ScAlN₂ (P4/mmm), (110)-oriented surface, film thickness 4.3 Å / DFT (PBEsol) / VBM depth below vacuum 3.61 eV
BeSnAs₂ (R3m), (112̄0)-oriented surface, film thickness 7.9 Å / DFT (PBE) (remark: doubtful: it includes the strain energy of another functional's geometry) / surface energy 0.62 J/m2
In₂Ga₂P₃As (R3m), (112̄0)-oriented surface, film thickness 6.1 Å / HSE06 hybrid DFT / theoretical band gap E_g 1.15 eV
cubic Laves phase ScAl₂, neutral Al-on-Sc antisite, 24-atom host supercell / r2SCAN meta-GGA / density of states within about 0.4 eV of the Fermi energy 0.472 states/eV per atom